Calculated properties

formula  system  functional  remark  result
unsupported (001) nanosheet comprising 6 cationic layers of m-ZrO₂ (P21/c)  bare slab subjected to a biaxial strain of -1.5%  r²SCAN on r²SCAN+rVV10 geometries  not checked against measurements  surface energy (mean of both faces, relative to the equally strained crystal) 1.51 J/m2; energy relative to the bulk monoclinic (P21/c) phase without strain 433.8 meV per cation; energy of the equally strained crystal that it was cut from relative to the bulk monoclinic (P21/c) phase without strain 24.6 meV per cation; magnitude of the difference between its faces' vacuum levels 0.00 eV
a free-standing (001) film of 7 cation layers cut from monoclinic (P21/c) Hf0.5Zr0.5O2  Hf and Zr in alternate planes, bare  PBEsol on r²SCAN+rVV10 geometries  not checked against measurements  surface energy (mean of both faces) 1.62 J/m2; energy relative to the bulk monoclinic (P21/c) phase 385.3 meV per cation; energy of the crystal that it was cut from relative to the bulk monoclinic (P21/c) phase 0.1 meV per cation; magnitude of the difference between its faces' vacuum levels 0.10 eV
a free-standing (100) film of 6 cation layers cut from antipolar orthorhombic (Pbca) HfO2  indexed on a 10.0 × 5.2 × 5.0 Å cell, with 2 HF taken up on each face per 26 Å² cell  r²SCAN+rVV10  not checked against measurements  surface energy (mean of both faces, relative to the crystal and free HF at 0 K) -0.82 J/m2; energy relative to the bulk monoclinic (P21/c) phase and free HF at 0 K -201.4 meV per cation; energy of the crystal that it was cut from relative to the bulk monoclinic (P21/c) phase 24.0 meV per cation; energy change from the bare film (per HF taken up, negative if favorable) -2.622 eV